{"compound": "amorphous InGaZnO4", "system": "O atom (of a hydroxyl; neighbours Ga at 2.09 Å (which has 5 O), In at 2.11 Å (5 O), Zn at 2.23 Å (5 O); H at 0.991 Å; 0.99 Å from the defect) at interstitial H (charge +1; as a hydroxyl; nearest metals In at 2.5 Å, Ga at 2.6 Å, Ga at 2.7 Å, Zn at 2.7 Å and In at 3.0 Å), 1 eV broadening, energy scale calibrated to ZnO's measured peak", "method": "r2SCAN with a full core hole", "remark": "not checked against measurements; a learned potential made the glass", "maximum cross-section σ_max of the 1st of 2 O K-edge absorption peaks [Mb]": 1.26, "O K-edge absorption cross section at the 2nd of 2 peaks [Mb]": 1.21}